DFT-PBEsol predicts that O4SiSr2 [#70] has a calculated band gap Eg of 4.01 eV.
DFT-r2SCAN gives an Al substitutional on Mn in CrF5Mn [#15] (1 in 4) a lattice parameter a of 8.523 angstrom, a unit-cell edge length b of 6.292 angstrom, a unit-cell edge length c of 7.529 angstrom and a per-atom volume change ΔV/V0 of 0.203 %.
HSEsol gives Cr2Mn3V4(0001) surface [#164] (14.9 Å film) an electronic density of states near the Fermi level (within about 0.2 eV) of 0.474 states/eV per atom.
rMGGAC gives In2S2Se [#166] (remark: doubtful: the run may have ended in a false, metastable or unconverged electronic or spin state) an electron effective mass m* of 0.30 mₑ.